First-principles data

We ran r2SCAN on Sr2CP2BrI (Cm) and found that its electron effective mass m* is 1.78 m0. When As4Cu2Mg2Sr3 (P-3m1) is calculated with TASK, the electron effective mass m* is 0.68 m0. When CsInS2 (R-3m) is calculated with r2SCAN, the electron effective mass m* is 0.24 m0. We ran mBEEF on K2NaBi (F-43m) and found that its electron effective mass m* is 0.07 m0. When MgSe5Zn4 (I-4) is calculated with LDA, the electron effective mass m* is 0.11 m0. We ran PBEsol on barium yttrium tantalate (C2/m) (remark: doubtful) and found that its electron effective mass m* is 0.65 m0. When AgBiF4 (I41/amd) is calculated with WC, the electron effective mass m* is 1.15 m0. We ran PBEsol on Li2PbGeSe4 (I-42m) and found that its electron effective mass m* is 0.32 m0. We ran PBEsol on Cd2MgSeTe3Zn (Cm) and found that its electron effective mass m* is 0.09 m0. We ran r2SCAN on Pb4ZnTeSe4 (I4/m) and found that its electron effective mass m* is 0.22 m0. We ran HISS on Mg3Nb2O8 (C2/m) and found that its electron effective mass m* is 2.04 m0. When Cl4In2RbTl (P2/m) is calculated with SCAN (remark: doubtful), the electron effective mass m* is 0.42 m0.